Calculated properties

DFT (r2SCAN) predicts that orthorhombic AgCu4NiSn2 (Pmm2) has a computed band gap of 0.00 eV.

sX-LDA predicts that tetragonal Pb2SnSiAs4 (I-4) (in the unit cell of Pb2SnSiP4) has a computed band gap of 0.20 eV.